Computed values

Calculations on the (110) surface plane of rock salt InN (film 16.5 angstroms in thickness) with PBEsol yield a density of states within about 0.2 eV of the Fermi level of 0.111 states/eV per atom.
Calculations on the (110) surface of RuCoAl2 (Fm-3m) (4.1 Å film) with PBEsol yield a density of states within about 0.2 eV of the Fermi level of 1.304 states/eV per atom, a spin polarisation near the Fermi level of -58.43 % and a largest spin moment on one atom of 1.001 μB.
Calculations on a (100)-oriented film of titanium silicide (TiSi) (t ≈ 11 Å, outermost Ti atoms replaced with Hf) with PBE (remark: doubtful) yield a density of states within about 0.2 eV of the Fermi level of 0.564 states/eV per atom.
With WC, we obtain for a (001)-oriented film of VW2 intermetallic (t_film ≈ 13 Å, surface ∥ parent {110}_cubic, outermost W → Re) a density of states within about 0.2 eV of the Fermi level of 0.601 states/eV per atom.
Calculations on the (0001) surface plane of CoCu2 intermetallic (P-3m1) (film 12.7 angstroms in thickness) with WC yield a density of states within about 0.2 eV of the Fermi level of 0.895 states/eV per atom, a spin polarisation near the Fermi level of -60.24 % and a largest spin moment on one atom of 1.625 μB.
With PBE, we obtain for FeCoB (Fmmm) a density of states within about 0.2 eV of the Fermi level of 0.722 states/eV per atom, a spin polarisation near the Fermi level of -21.31 % and a largest spin moment on one atom of 1.947 μB.
With PBE, we obtain for the (010) surface plane of platinum nickel silicide (PtNiSi2) (Pmc2_1) (film 11.7 angstroms in thickness) a density of states within about 0.2 eV of the Fermi level of 0.520 states/eV per atom.
Calculations on the (10-10) surface plane of nickel copper antimonide (NiCuSb2) (P-3m1) (film 14.0 angstroms in thickness) with AM05 yield a density of states within about 0.2 eV of the Fermi level of 0.442 states/eV per atom.
Calculations on the (010) surface plane of platinum nickel germanide (PtNiGe2) (Pmn2_1) (film 11.2 angstroms in thickness) with PBE yield a density of states within about 0.2 eV of the Fermi level of 0.377 states/eV per atom.
With PBEsol, we obtain for a (001)-oriented film of tantalum nickel boride (TaNiB2) (t ≈ 8 Å, outermost Ni atoms replaced with Fe) a density of states within about 0.2 eV of the Fermi level of 0.481 states/eV per atom, a spin polarisation near the Fermi level of 9.13 % and a largest spin moment on one atom of 1.354 μB.
With PBEsol, we obtain for the (010) surface plane of platinum palladium silicide (PtPdSi2) (Pmc2_1) (film 12.0 angstroms in thickness) a density of states within about 0.2 eV of the Fermi level of 0.454 states/eV per atom.
Calculations on the (001) surface plane of nickel antimonide (NiSb2) (Pnnm) (film 9.7 angstroms in thickness) with LDA yield a density of states within about 0.2 eV of the Fermi level of 0.514 states/eV per atom.
Calculations on the (10-10) surface plane of cobalt platinum silicide (Co2PtSi6) (P-3m1) (film 9.9 angstroms in thickness) with r2SCAN (remark: doubtful) yield a density of states within about 0.2 eV of the Fermi level of 0.383 states/eV per atom.
Calculations on the (100) surface plane of Ti2BC (P2_1/m) (film 13.1 angstroms in thickness) with r²SCAN+rVV10 yield a density of states within about 0.2 eV of the Fermi level of 0.276 states/eV per atom.
Calculations on the (110) surface plane of ordered Hf0.5Zr0.5C (P4/mmm) (film 9.3 angstroms in thickness) with r2SCAN yield a density of states within about 0.2 eV of the Fermi level of 0.132 states/eV per atom.
Calculations on the (11-20) surface plane of barium silicide (BaSi2) (P6/mmm) (film 8.2 angstroms in thickness) with LDA yield a density of states within about 0.2 eV of the Fermi level of 0.305 states/eV per atom.
With PBE, we obtain for the (001) surface of rock-salt InP (Fm-3m) (11.1 Å film) a density of states within about 0.2 eV of the Fermi level of 0.515 states/eV per atom.
Calculations on Nb (Im-3m) with PW91 yield a density of states within about 0.2 eV of the Fermi level of 1.478 states/eV per atom and a mean Fermi velocity of 5.730 10⁵ m/s.
Calculations on a (100)-oriented film of AuAl intermetallic (~13 Å thick) with PBEsol yield a density of states within about 0.2 eV of the Fermi level of 0.273 states/eV per atom.
With r2SCAN, we obtain for the (11-20) surface plane of niobium chromium aluminum carbide (NbCrAlC) (P-6m2) (film 6.0 angstroms in thickness) a density of states within about 0.2 eV of the Fermi level of 0.537 states/eV per atom, a spin polarisation near the Fermi level of 19.27 % and a largest spin moment on one atom of 2.770 μB.
Calculations on the (010) surface plane of Pt2Mo-type VNi2 (Immm) (film 8.8 angstroms in thickness) with LDA yield a density of states within about 0.2 eV of the Fermi level of 1.235 states/eV per atom.
With PBE+D3, we obtain for the (001) surface of LaB12 (Fm-3m) (7.6 Å film) a density of states within about 0.2 eV of the Fermi level of 0.421 states/eV per atom.
With PBEsol, we obtain for the (0001) surface of CoNi2 (P-3m1) (12.0 Å film) a density of states within about 0.2 eV of the Fermi level of 1.274 states/eV per atom, a spin polarisation near the Fermi level of -74.26 % and a largest spin moment on one atom of 1.753 μB.
Calculations on the (110) surface plane of MnCoNi2 intermetallic (Pmmm) (film 8.3 angstroms in thickness) with PBE (remark: doubtful) yield a density of states within about 0.2 eV of the Fermi level of 1.102 states/eV per atom and a spin polarisation near the Fermi level of -51.75 %.